Within r2SCAN, intrinsic part, bands filled at 300 K, cubic TiW3 (Fm-3m) is found to have a SHC for spin along the spin-current direction (r2SCAN) of 0 ħ/e S/cm and a r2SCAN SHC of -464 ħ/e S/cm.
Within r2SCAN, intrinsic part, bands filled at 300 K, tetragonal Y2MgPd2 (P4/mbm) (remark: two meshes differ by 29) is found to have a SHC for spin along the spin-current direction (r2SCAN) of 29 ħ/e S/cm.
Within r2SCAN, intrinsic part, bands filled at 300 K, beta-Mn-type Mo3Re2C is found to have a SHC for spin along the spin-current direction (r2SCAN) of 0 ħ/e S/cm and a r2SCAN SHC of -63 ħ/e S/cm.
orthorhombic LuNiGa (Pnma) was studied in r2SCAN, intrinsic part, bands filled at 300 K, where its SHC for spin along the spin-current direction (r2SCAN) equals 24 ħ/e S/cm and its r2SCAN SHC equals 219 ħ/e S/cm.
Within r2SCAN, intrinsic part, bands filled at 300 K, RbPd2Tl9 (P6/mmm) is found to have a SHC for spin along the spin-current direction (r2SCAN) of 277 ħ/e S/cm and a r2SCAN SHC of -398 ħ/e S/cm.
Within r2SCAN, intrinsic part, bands filled at 300 K, orthorhombic Ca2Pt8Si (Amm2) is found to have a SHC for spin along the spin-current direction (r2SCAN) of 157 ħ/e S/cm and a r2SCAN SHC of 473 ħ/e S/cm.
Within r2SCAN, intrinsic part, bands filled at 300 K, rutile-type iridium(IV) oxide is found to have a SHC for spin along the spin-current direction (r2SCAN) of 124 ħ/e S/cm and a r2SCAN SHC of -110 ħ/e S/cm.
rhombohedral TiSb2H (R3m) was studied in r2SCAN, intrinsic part, bands filled at 300 K, where its SHC for spin along the spin-current direction (r2SCAN) equals 44 ħ/e S/cm and its r2SCAN SHC equals -36 ħ/e S/cm.
Within r2SCAN, intrinsic part, bands filled at 300 K, tetragonal Sr7Bi3O2 (I4/mmm) is found to have a SHC for spin along the spin-current direction (r2SCAN) of 65 ħ/e S/cm and a r2SCAN SHC of -40 ħ/e S/cm.
Within r2SCAN, intrinsic part, bands filled at 300 K, Cu2SnTe2S (Imm2) is found to have a SHC for spin along the spin-current direction (r2SCAN) of 72 ħ/e S/cm and a r2SCAN SHC of 118 ħ/e S/cm.
Within r2SCAN, intrinsic part, bands filled at 300 K, hexagonal YAl3C3 (P6_3/mmc) is found to have a SHC for spin along the spin-current direction (r2SCAN) of 0 ħ/e S/cm and a r2SCAN SHC of 0 ħ/e S/cm.
monoclinic Ta4CN (C2/m) was studied in r2SCAN, intrinsic part, bands filled at 300 K, where its SHC for spin along the spin-current direction (r2SCAN) equals 49 ħ/e S/cm and its r2SCAN SHC equals -643 ħ/e S/cm.
Within r2SCAN, intrinsic part, bands filled at 300 K, hafnium tin carbide MAX phase is found to have a SHC for spin along the spin-current direction (r2SCAN) of 180 ħ/e S/cm and a r2SCAN SHC of -395 ħ/e S/cm.
Within r2SCAN, intrinsic part, bands filled at 300 K, Ta3NbSe2 (P4mm) is found to have a SHC for spin along the spin-current direction (r2SCAN) of 592 ħ/e S/cm and a r2SCAN SHC of -595 ħ/e S/cm.
rhombohedral HfBi2H (R3m) was studied in r2SCAN, intrinsic part, bands filled at 300 K, where its SHC for spin along the spin-current direction (r2SCAN) equals 33 ħ/e S/cm and its r2SCAN SHC equals -63 ħ/e S/cm.
Within r2SCAN, intrinsic part, bands filled at 300 K, rhombohedral Lu2Y (R-3m) (remark: without its moments) is found to have a SHC for spin along the spin-current direction (r2SCAN) of 246 ħ/e S/cm and a r2SCAN SHC of 185 ħ/e S/cm.
orthorhombic YPtAl (Pnma) was studied in r2SCAN, intrinsic part, bands filled at 300 K, where its SHC for spin along the spin-current direction (r2SCAN) equals 176 ħ/e S/cm and its r2SCAN SHC equals 292 ħ/e S/cm.
orthorhombic Hf3AsN (Cmcm) was studied in r2SCAN, intrinsic part, bands filled at 300 K, where its SHC for spin along the spin-current direction (r2SCAN) equals 83 ħ/e S/cm and its r2SCAN SHC equals -625 ħ/e S/cm.
Within r2SCAN, intrinsic part, bands filled at 300 K, monoclinic Sb4As3S (Pm) is found to have a SHC for spin along the spin-current direction (r2SCAN) of 324 ħ/e S/cm and a r2SCAN SHC of 198 ħ/e S/cm.
tetragonal Ba6Bi3O2 (I4/mmm) was studied in r2SCAN, intrinsic part, bands filled at 300 K, where its SHC for spin along the spin-current direction (r2SCAN) equals 86 ħ/e S/cm and its r2SCAN SHC equals 149 ħ/e S/cm.
Within r2SCAN, intrinsic part, bands filled at 300 K, IrSb (P63/mmc) is found to have a SHC for spin along the spin-current direction (r2SCAN) of 551 ħ/e S/cm and a r2SCAN SHC of 413 ħ/e S/cm.
Within r2SCAN, intrinsic part, bands filled at 300 K, tetragonal Li3Zn (I4/mmm) is found to have a SHC for spin along the spin-current direction (r2SCAN) of 5 ħ/e S/cm and a r2SCAN SHC of 63 ħ/e S/cm.